First-principles data

r2SCAN meta-GGA predicts that terbium orthoniobate (TbNbO4) [#13] has a shear modulus of elasticity of 71 GPa and an E-modulus of 187 GPa.